DFT results

CoPd4Al5 in P4/mmm, #123
functional: r²SCAN
V/N: 14 A^3/atom